Q: What does MVS give for scheelite-type RbO4I(001) (slab thickness = 6.5 Å)?
A: The ionization energy is 8.17 eV.

Q: What does MS-B86bl give for a two-dimensional structure of ordered In0.5Ga0.5Te (space group P-3m1, no. 164) (3-layer-thick film) (remark: doubtful)?
A: The ionization energy is 4.91 eV.

Task: estimate the MS1 result for the (11-20) surface of Ba2NH (space group P-3m1) (5.8 Å film).
Answer: ionization energy 1.76 eV

Q: What does WC give for a two-dimensional structure of SnInS2Br (space group P2_1/m, no. 11) (layer count 1)?
A: The ionization energy is 5.95 eV.

Task: estimate the HISS result for ordered In0.25Ga0.75As0.25Sb0.75(11-20) (space group R3m, no. 160) (slab thickness = 8.6 Å) (remark: doubtful: this k-mesh is coarse for a metal).
Answer: ionization energy 5.23 eV

Task: estimate the HSE06 result for neutral antisite bromine on the chlorine sublattice (Br_Cl) in a sheet of ordered BiOCl0.5Br0.5 (supercell of 24 atoms at an in-plane biaxial strain of -2%).
Answer: ionization energy 7.80 eV

Task: estimate the HSE06 result for Al2CS(110) (space group I-42d, no. 122) (slab thickness = 5.3 Å).
Answer: ionization energy 5.61 eV

Task: estimate the PBEsol result for Cs2RuO2Cl4(100) (space group I4/mmm, no. 139) (slab thickness = 14.5 Å).
Answer: ionization energy 6.24 eV